DFT results

RhO(cod) adsorbed on Rh(211), cod: 1,5-cyclooctadiene | r2SCAN+rVV10//rev-vdW-DF2 (remark: the same calculation in rev-vdW-DF2 missed its lab check; the slab's lower magnetic state isn't used) | E_form using solid Rh and CH4, H2O and H2 gases as references: 6.78 eV
SiHF on the Si-terminated (111) surface of CoSi2 | r2SCAN+rVV10//rev-vdW-DF2 (remark: the same calculation in rev-vdW-DF2 missed its lab check) | energy of formation from HF(g), SiH4(g) and H2(g): -2.22 eV
Ni(CH3CH(CH3)NCHCHNC(CH3)CH3) adsorbed on Ni/Si-terminated NiSi(111) | rev-vdW-DF2 (remark: this method missed its lab check) | E_form using solid Ni and CH4, NH3 and H2 gases as references: 5.37 eV
Al(CH3)Cl adsorbed on Al/Co-terminated CoAl(110) | rev-vdW-DF2 (remark: this method missed its lab check) | E_form using solid Al and CH4, HCl and H2 gases as references: -2.17 eV
molecule of O2 occupying an interstice in an amorphous oxide of In and Ga in the atomic ratio 1:2, cavity-adjacent position occupied in the 0 charge state by spin-triplet O2, both O atoms uncoordinated by metal, εF at the CBM, chemical potential taken from O2 gas | r2SCAN (remark: a learned potential made the glass; not checked against measurements, and a related check on crystals missed; without dispersion; one site in one model) | E_f (q = 0): 1.00 eV | E_f (q = -1): 0.03 eV
one F atom replacing one O atom in amorphous In-Ga-Zn oxide (In:Ga:Zn atomic ratio 2:1:3), at an O site originally bonded to In at 2.05 Å, Zn at 2.16 Å, In at 2.28 Å, In at 2.29 Å, Fermi level at the conduction band minimum, against ½F2 and ½O2 | HISS (remark: a learned potential made the glass; not checked against measurements; one site in one model) | E_f (q = +1): -1.12 eV
interstitially incorporated H close to where an amorphous HfO2 film meets a single layer of WSe2, 6.7 Å into the amorphous HfO2 from interface 2, bonded to 1 O at charge +1, bonded to 2 Hf at charge -1, Fermi level at the VBM of monolayer WSe2, against H2 molecules | r2SCAN+rVV10 (remark: one site in one model; not checked against measurements) | E_f (q = +1): -0.39 eV | E_f (q = -1): 1.86 eV
SiH2F adsorbate on Mo(111) | RPBE//rev-vdW-DF2 (remark: the same calculation in rev-vdW-DF2 missed its lab check) | energy of formation from HF(g), SiH4(g) and H2(g): -2.87 eV
CH2NCH2 adsorbate on Ir(111) | optB88-vdW//rev-vdW-DF2 (remark: the same calculation in rev-vdW-DF2 missed its lab check) | energy of formation from CH4(g), NH3(g) and H2(g): 1.85 eV
Ta(N(CH3)2)3 adsorbed on Al-terminated Al3Ta(110) | optB88-vdW//rev-vdW-DF2 (remark: the same calculation in rev-vdW-DF2 missed its lab check) | E_form using solid Ta and CH4, NH3 and H2 gases as references: 3.17 eV
CH3C(C)C(CH3)O adsorbate on Ru(0001) | RPBE//rev-vdW-DF2 (remark: the same calculation in rev-vdW-DF2 missed its lab check) | energy of formation from CH4(g), H2O(g) and H2(g): 5.39 eV
SiCl on Si-terminated TiSi(210) (b < c < a setting) | r2SCAN+rVV10//rev-vdW-DF2 (remark: the same calculation in rev-vdW-DF2 missed its lab check) | energy of formation from SiH4(g), HCl(g) and H2(g): -1.03 eV
Ti(CH3CH(CH3)O)2 adsorbed on Al-terminated Al3Ti(110) | optB88-vdW//rev-vdW-DF2 (remark: the same calculation in rev-vdW-DF2 missed its lab check) | E_form using solid Ti and CH4, H2O and H2 gases as references: 0.23 eV
chain-C6 adsorbed on Ru/Si-terminated CsCl-type RuSi(110), chain-C6: a chain of bare carbon atoms | rev-vdW-DF2 (remark: this method missed its lab check) | formation energy relative to CH4(g) and H2(g): 11.76 eV
missing O atom near the interface of amorphous SiO2 with amorphous InGaZnO4, d = 1.2 Å into a-InGaZnO4 from interface 2, 3 In nearest neighbors, EF − EV(a-InGaZnO4) = 0, O2-molecule chemical potential | HSE06 (remark: one site in one model; an unsure charge correction; not checked against measurements) | E_f (q = -1): 6.79 eV
amorphous indium zinc oxide (In:Zn = 2:1 in atomic ratio) with interstitial fluorine, site of a threefold-coordinated fluoride anion at charge -1, F–Zn distances of 2.01, 2.08 and 2.29 Å, Fermi energy at the conduction band edge, with respect to ½F2 | HISS (remark: a learned potential made the glass; not checked against measurements; one site in one model) | E_f (q = -1): -3.37 eV